- initially bare Cu(110), after adsorbing 5.6 I per nm², reaction HI(g) → I(surface) + 1/2 H2(g), 0.72 nm² cell: rev-vdW-DF2//r2SCAN+rVV10 (remark: r2SCAN+rVV10 missed its lab check) average reaction energy from zero to this coverage -1.91 eV
- initially bare monoclinic HfO2(-111), after replacing 5.3 O per nm² by 2 Br each, reaction O(surface) + 2 HBr(g) → 2 Br(surface) + H2O(g), 1.31 nm² cell: HSE06//r2SCAN+rVV10 (remark: not checked against measurements; a rebuilt layer, which a real surface needn't reach) average reaction energy from zero to this coverage -0.67 eV, mean energy change of the reaction on going from 3.1 nm⁻² to this coverage 0.34 eV
- H-adsorbed NiAl(110) (θ = 17.3 H/nm², initially adsorbate-free surface), reaction 1/2 H2(g) → H(surface), surface unit cell of 0.92 nm²: rev-vdW-DF2//r2SCAN+rVV10 (remark: r2SCAN+rVV10 missed its lab check) average reaction energy from zero to this coverage -0.12 eV, mean energy change of the reaction on going from 13.0 nm⁻² to this coverage 0.01 eV
- rearranged form of amorphous Al2O3 with OH, after adsorbing 3.6 HCl per nm², reaction HCl(g) → HCl(surface, split or whole), 1.11 nm² cell: RPBE//r2SCAN+rVV10 (remark: not checked against measurements; a rebuilt layer, which a real surface needn't reach; one patch of a glass that a learned potential made) average reaction energy from zero to this coverage -0.62 eV, mean energy change of the reaction on going from 1.8 nm⁻² to this coverage -0.45 eV
- initially bare InP(110), after adsorbing 12.2 F per nm², reaction HF(g) → F(surface) + 1/2 H2(g), 1.47 nm² cell: rev-vdW-DF2//r2SCAN+rVV10 (remark: r2SCAN+rVV10 missed its lab check on metals; a rebuilt layer, which a real surface needn't reach) average reaction energy from zero to this coverage -0.57 eV
- Ru(0001), with a quarter layer of O in hcp hollows (2×2), after adsorbing 11.9 Cl per nm², reaction Cl(g) → Cl(surface), 1.01 nm² cell: r2SCAN+rVV10 (remark: this method missed its lab check; a rebuilt layer, which a real surface needn't reach) average reaction energy from zero to this coverage -2.76 eV
- α-cristobalite SiO2(101) with 4.9 single silanols per nm², after replacing 0.6 OH per nm² by F, reaction OH(surface) + 1/2 F2(g) → F(surface) + 1/2 O2(g) + 1/2 H2(g), 1.63 nm² cell: HSE06//r2SCAN+rVV10 (remark: not checked against measurements) average reaction energy from zero to this coverage -0.68 eV
- hydroxylated rutile SnO2(110), with 4.7 terminal OH and 4.7 bridging OH per nm², after replacing 9.3 OH per nm² by Cl, reaction OH(surface) + 1/2 Cl2(g) → Cl(surface) + 1/2 O2(g) + 1/2 H2(g), surface unit cell of 1.29 nm²: HSE06//r2SCAN+rVV10 (remark: not checked against measurements; sensitive to the slab's thickness) average reaction energy from zero to this coverage 1.68 eV
- Si(100)-(2×1), with one H on each dimer atom, after adsorbing 1.7 HCl per nm², reaction HCl(g) → HCl(surface, split or whole), 1.18 nm² cell: HSE06//r2SCAN+rVV10 (remark: r2SCAN+rVV10 missed its lab check on metals; a rebuilt layer, which a real surface needn't reach) average reaction energy from zero to this coverage -0.77 eV, mean energy change of the reaction on going from 0.8 nm⁻² to this coverage -0.77 eV
- initially bare Pt(111), after adsorbing 15.0 O per nm², reaction 1/2 O2(g) → O(surface), 0.80 nm² cell: r2SCAN+rVV10 (remark: this method missed its lab check; a rebuilt layer, which a real surface needn't reach; r2SCAN+rVV10's magnetism here may be an artefact) average reaction energy from zero to this coverage -0.91 eV, mean energy change of the reaction on going from 11.2 nm⁻² to this coverage -0.63 eV
- F-exchanged β-Si₃N₄(0001) (initially 6.0 NH₂ and 6.0 NH per nm², 4.0 NH₂ per nm² replaced by F), reaction NH2(surface) + HF(g) → F(surface) + NH3(g), surface unit cell of 1.50 nm²: rev-vdW-DF2//r2SCAN+rVV10 (remark: not checked against measurements) average reaction energy from zero to this coverage -0.96 eV, mean energy change of the reaction on going from 2.0 nm⁻² to this coverage -0.92 eV
- Cl-substituted bixbyite Y₂O₃(111) (initially bare, 6.2 O nm⁻² replaced, 2 Cl for each), reaction O(surface) + Cl2(g) → 2 Cl(surface) + 1/2 O2(g), surface unit cell of 1.94 nm²: RPBE//r2SCAN+rVV10 (remark: not checked against measurements; a rebuilt layer, which a real surface needn't reach) average reaction energy from zero to this coverage -0.91 eV
- F-adsorbed RuAl(110) (θ = 12.0 F/nm², initially adsorbate-free surface), reaction F(g) → F(surface), surface unit cell of 1.00 nm²: RPBE//r2SCAN+rVV10 (remark: r2SCAN+rVV10 missed its lab check; a rebuilt layer, which a real surface needn't reach; r2SCAN+rVV10's magnetism here may be an artefact) average reaction energy from zero to this coverage -4.74 eV
- clean Mo(100) surface after uptake of 10.1 F atoms/nm², reaction HF(g) → F(surface) + 1/2 H2(g), surface unit cell of 0.79 nm²: r2SCAN+rVV10 (remark: this method missed its lab check; r2SCAN+rVV10's magnetism here may be an artefact) average reaction energy from zero to this coverage -1.74 eV
- initially bare Ir(111), after adsorbing 11.8 H per nm², reaction 1/2 H2(g) → H(surface), 0.76 nm² cell: r2SCAN+rVV10 (remark: this method missed its lab check) average reaction energy from zero to this coverage -0.52 eV, mean energy change of the reaction on going from 7.9 nm⁻² to this coverage -0.42 eV
- initially clean w-ZnO(101̄0) with 11.9 × 10¹⁴ adsorbed H atoms/cm², reaction 1/2 H2(g) → H(surface), surface unit cell of 1.34 nm²: rev-vdW-DF2//r2SCAN+rVV10 (remark: not checked against measurements) average reaction energy from zero to this coverage -0.24 eV, mean energy change of the reaction on going from 8.9 nm⁻² to this coverage -0.14 eV